[HSE06 hybrid DFT] orthorhombic Zr4IrCu (space group Cmmm): volume = 19 Å3/atom